Calculated properties

pseudomorphic ruthenium on rhodium (111), 2 ML film by r2SCAN+rVV10 (remark: the slab's magnetism may be an artefact) → work function 5.13 eV, nearest-neighbor distance from the first layer to substrate Rh 2.66 Å, q_Bader per atom (first layer) 0.12 e, top-layer spin magnetic moment per atom (Hirshfeld, absolute value) 0.01 μ_B, E_d − E_F of the surface layer -1.72 eV
Ta (Im-3m, No. 229), Pd_Ta at the (112) CTB, after shear displacement parallel to the boundary plane, starting from the ideal structure by RPBE on r2SCAN geometries (remark: not checked against measurements) → ΔE_seg (site adjacent to the fault plane, nearest position, negative = segregation favored) 0.035 eV
tetragonal (P42/nmc) HfO2 with Gd on 6.25% of the cation sites and compensating vacancies on 1.56% of the O sites, stress-free, one quasi-random Hf30Gd2O63 cell by r2SCAN+rVV10 (remark: the cell is held, and may deform if free) → Born effective charge Z* of Gd (average) 4.04 e, Born effective charge Z* of Hf (average) 5.25 e, Born effective charge Z* of O (average) -2.63 e
elementary step COOH* + * → COH* + O* on Ru(10-11) by rev-vdW-DF2 (remark: this method missed its lab check) → activation energy from the adsorbed reactant 0.69 eV
ZrO2 in the polar orthorhombic Pca2_1 structure with Gd replacing 6.25% and Ga replacing 6.25% of the cations, charge-balanced by vacancies on 3.12% of the O sites, fully relaxed (zero stress), one Zr28Gd2Ga2O62 SQS realization, single ferroelectric domain, Voigt axes 1 ∥ long lattice vector and 3 ∥ P counted from fluorite by PBEsol (remark: not checked against measurements; functionals disagree widely) → e33 -0.99 C/m²
4H-SiC, Pt_{i} defect, net spin moment: 0 μB for charge +2, 1 μB for charge +1 by DD-r2SCAN (remark: such barriers missed their lab check, and real ones can be far lower) → non-radiative hole-capture barrier by Marcus theory, starting from charge state +1 0.01 eV
CaIr2Ge2 (I4/mmm, No. 139), r2SCAN-relaxed structure by HSE06 → ballistic conductance per unit area across the (001) plane 0.478 ×10¹⁵ S/m², ballistic conductance per unit area across the (100) plane 0.355 ×10¹⁵ S/m², ballistic conductance per unit area across the (110) plane 0.339 ×10¹⁵ S/m², ballistic conductance per unit area across the (101) plane 0.376 ×10¹⁵ S/m², ballistic conductance per unit area across the (111) plane 0.350 ×10¹⁵ S/m²
amorphous InGaZnO4 of low density (4.75 g/cm³), Ga atom (bonded to 4 O; 3.90 Å from the defect) at an O vacancy holding one H (charge -1; as H on metal; the missing O was bonded to 1 In and 2 Ga; nearest metals Ga at 1.6 Å, Ga at 1.8 Å, In at 2.3 Å, Zn at 3.2 Å and Zn at 3.2 Å) by LAK on r2SCAN geometries (remark: such values missed their lab check; a learned potential made the glass; metals trap two of the electrons, and in HSE06 such forms are almost never as stable as charge +1; the sign means little, as η is near 1) → ⁷¹Ga quadrupole coupling C_Q (eQV_zz/h) 12.7 MHz
rock salt GaN with Mg on 33.3% of the cation sites and Nb on 16.7% of the cation sites, stress-free, one quasi-random Ga24Mg16Nb8N48 cell by LDA (remark: not checked against measurements) → unit-cell edge length a 4.267 Å
clean Mo(110) surface, surface Mo atom (bonded to 10 Mo, and to Br of the adsorbate; level with the adsorbate-free surface's top heavy atom; one of 2 alike) beside intact adsorbed HBr, adsorption density 0.89 nm⁻² by RPBE ΔSCF on r2SCAN+rVV10 geometries (remark: at best metastable, as a reacted form is lower) → binding energy E_b of the molybdenum 3d5/2 level with respect to the Fermi energy after calibration to one experimental line 227.71 eV, Mo 3d5/2 binding energy shift relative to the substrate peak -0.18 eV
Zr (P63/mmc), Ta on Zr's site by r2SCAN → Ta site moment, m(Ta) 0.0 μ_B, relaxation volume ΔV_rel -6.3 Å^3, closest Ta-Zr contact 3.13 Å
single Zr atom adsorbed on unsupported monolayer h-BN with an O-substituted B vacancy (3 rim sites occupied by O) by RPBE on r2SCAN+rVV10 geometries (remark: the same calculation in r2SCAN+rVV10 missed its lab check) → binding energy at the most stable site, relative to the free atom (positive = bound) 1.61 eV, ΔE at the most stable site, relative to an adatom on the defect-free sheet -1.15 eV
amorphous Ga-Zn mixed oxide with a molar Ga-to-Zn ratio of 5:1, O atom (bonded to 3 Ga; 2.60 Å from the defect) at an O vacancy holding one H (charge +1; as H on metal; the missing O was bonded to 2 Ga and 1 Zn; nearest metals Ga at 1.9 Å, Ga at 2.0 Å, Ga at 3.2 Å, Ga at 3.3 Å and Zn at 3.5 Å) by r2SCAN (remark: such values missed their lab check; a learned potential made the glass) → ¹⁷O quadrupole coupling constant (C_Q) 5.80 MHz, quadrupolar asymmetry 0.31
migration of the B atom deeper into Pt at its (111) surface, B areal density 2.1 nm⁻², from the energetically preferred site in the top 2.15 Å to that 2.15–4.3 Å below the surface by rev-vdW-DF2 (remark: not checked against measurements) → overall barrier height excluding zero-point energy 2.00 eV, ΔZPE‡ 0 eV, frequency factor at 300 °C 6.4e+12 s⁻¹
a 5-atom Ti cluster on Ti(0001), lowest flat-lying form by PBEsol (remark: the program warned about an electronic state; the slab's magnetism may be an artefact) → shortest Ti-Ti distance in the cluster 2.77 Å, minimum distance to surface Ti atoms 2.51 Å, net Hirshfeld spin moment of the cluster 0.0 μ_B, adhesion energy from a single-point free-cluster reference at the supported geometry (positive if bound) 17.59 eV
gaseous (cyclopentadienyl)tris(dimethylamido)zirconium (ZrCp(NMe2)3), N atom (bonded to 2 C and Zr; one of 3 alike), isolated-molecule calculation by r2SCAN ΔSCF on r2SCAN+rVV10 geometries (remark: its lab check passed, but lacked some of these elements) → N 1s ionization potential (IP, relative to vacuum, aligned to one experimental line) 402.87 eV, XPS chemical shift of N 1s vs. N bonded to 3 H in NH3(g) -2.65 eV, initial-state contribution to the nitrogen 1s chemical shift from nitrogen with 3 bonded hydrogen neighbours in NH3 vapour -0.28 eV, N 1s final-state shift (screening part only) vs. N bonded to 3 H in NH3(g) -2.37 eV
low-cristobalite SiO2 (101) facet terminated by single silanols at 4.9/nm², N atom (in C3H9NSi; bonded to 2 C and Si; accepting an H bond from O) of the adsorbed product of the step O-SiMe2(NMe2)* + H → O-SiMe(NMe2)* + CH4 (earlier: SiMe2(NMe2)2 binds at O-H and loses NMe2 as HNMe2), adsorption density 0.61 nm⁻² by r2SCAN on r2SCAN+rVV10 geometries (remark: the product may have lower forms) → Bader atomic charge q(N) in the electronic ground state -1.51 e, Bader charge of N with the core hole (hole charge included) -1.33 e, Bader electrons gained by the adsorbate upon core-hole creation (overestimates the charge transfer) 0.14
gas-phase reaction Hf(NMe2)3(OH) → Hf(NMe2)3 + OH by a collision-limit estimate on PBE0-D3(BJ) (remark: not checked against measurements) → log10 of the upper limit to the high-pressure-limit rate constant (s⁻¹) at 200 °C -42.1, log10 of the upper limit to the high-pressure-limit rate constant (s⁻¹) at 300 °C -31.9, log10 of the upper limit to the high-pressure-limit rate constant (s⁻¹) at 400 °C -24.7
gas-phase dissociation InMe(PH3) → In(PH3) + CH3 by ωB97M-V//ωB97X-D3(BJ) (remark: not checked against measurements) → bond dissociation energy at 0 K 2.33 eV
O vacancy with added S near the amorphous Al2O3/amorphous InGaZnO4 interface, depth in a-Al2O3 = 2.0 Å, relative to interface 1 by HSE06 (remark: one site in one model) → total spin magnetic moment (q = +2) 0.00 μ_B, shortest bond length of the S atom, to O, charge state +2 1.659 Å, IAO partial charge on S (charge state +2) 0.23 e
otherwise hydrogen-saturated 2×1 silicon (001) surface, band of the antisymmetric deformation of SiH3 bonded to Ge (2 modes per cell) at the reacting site after the step SiH4(g) → SiH3* + H* (at the two atoms of one dimer (bare Si and bare Ge)), 2.4 nm² surface cell by PBEsol (remark: the product may have lower forms) → harmonic freq. (intensity-weighted avg.) 889 1/cm
β-Si3N4 (P63/m, No. 176), Pd_{Si} defect by HSE06 → E_ZPL (electron capture, initial charge -1) 3.10 eV, E_rel (e⁻ capture at q = -1) 0.70 eV, mean phonon energy ħω for electron capture at q = -1 97 meV, Huang–Rhys factor (lower bound) for electron capture in the -1 charge state 7.3, configuration-coordinate crossing-point barrier for electron capture by the -1 charge state 2.05 eV, peak photon energy emitted if electron capture by the -1 charge state is radiative 2.40 eV
surface decomposition of SiHCl* to SiCl* + H* on the Si termination of Mo3Si(110) by RPBE//rev-vdW-DF2 (remark: the top lies below the separated reactants or products) → activation energy from the adsorbed reactant 0.18 eV
gas-phase dissociative ionization e⁻ + SiMe3(nPr) → SiMe2(nPr) + CH3⁺ + 2 e⁻ by r2SCAN-D4//ωB97X-D3(BJ) (remark: not checked against measurements) → reaction threshold energy from thermochemistry at 0 K 13.78 eV
C (Fd-3m, No. 227), As_{C}–V_{C}, q = 0, S = 1/2, ~C_2h by PBEsol on HSE06 geometries → spin population summed over all As atoms 0.01 electrons, spin population summed over all C atoms 0.99 electrons
hexagonal GaN, As_{N}–F_{N}, lowest formation energy configuration for each q by r2SCAN (remark: its two charges lie on unlike sites or axes; not checked against measurements) → charge-state transition level (2+/0) referenced to the VBM 1.64 eV, pressure coefficient of the (+2/0) charge transition level with respect to the valence band edge -4 meV/GPa, shift per unit pressure of the (+2/0) trap depth measured from the conduction band edge, E_C − E_T 40 meV/GPa
aqueous conversion of [Sr(C2H3O2)(H2O)8]⁺ (capped square antiprismatic, singlet, ligand bound by 1 carboxyl O) to [Sr(C2H3O2)(H2O)6]⁺ (dodecahedral, singlet, ligand bound by 2 carboxyl O), balanced by liquid water; ligand, in any protonation state: acetate by PBE0-D3(BJ)/SMD//B3LYP-D4 with no outer waters (remark: not checked against measurements) → ΔG⦵ at 25 °C -11.2 kJ mol⁻¹
reaction Al(C2H5)* → Al* + C2H5* on Al-terminated Al3Ta(110) by harmonic transition-state theory on rev-vdW-DF2 (remark: this method missed its lab check on barriers) → log10(k_f/s⁻¹) at 200 °C 7.0, log10(k_f/s⁻¹) at 300 °C 7.9, log10(k_f/s⁻¹) at 400 °C 8.5, common logarithm of the rate constant of the back reaction in s⁻¹ per site, at 300 °C and unit coverages 6.9
W(110) with a (2×1) overlayer of 0.5 ML O in threefold hollow sites, reaction BuSH → SBu* + H* (by S-H scission, with the H going to the surface's O; BuSH = butanethiol), lateral cell area 1.13 nm², under 10 Pa of gas by transition-state theory on rev-vdW-DF2//r2SCAN+rVV10 (remark: this method missed its lab check on sticking probabilities; with estimated vibrations) → log10 of the rate constant from the adsorbed state in s⁻¹ at 250 °C 10.2
isolated Si⁰–K⁰ atom pair, lowest state identified, spin-unrestricted SCF by scalar-relativistic r2SCAN → net number of unpaired electrons at 1 Å 1, net number of unpaired electrons at 1.1 Å 1, net number of unpaired electrons at 1.2 Å 1, net number of unpaired electrons at 1.3 Å 1, net number of unpaired electrons at 1.4 Å 1, net number of unpaired electrons at 1.5 Å 1
polar orthorhombic ZrO2, Ce_{Zr} defect by DD-RSH-CAM (remark: the carriers may be the host's own; a charge may not be stable; not checked against measurements) → highest stable charge state 2 e, lowest stable charge state -3 e
nitrogen-on-oxygen substitutional defect in amorphous indium-gallium-zinc oxide (In:Ga:Zn molar ratio of 4:1:1) by HSE06 (relaxed in HSE06) (remark: a learned potential made the glass; not checked against measurements, and a related check on crystals missed; the sites that gave a value needn't be typical) → width (standard deviation) of the distribution over sites of V_O filling energies (from half a molecule of N2, charge going from +2 to -1, E_F = E_CBM) 0.59 eV